DFT results

DFT-r2SCAN run on Rb12IClBr10 (space group C2/m) finished: average distance from Cl to its 8 nearest neighbors = 3.517 angstrom, average distance from I to its 8 nearest neighbors = 3.676 angstrom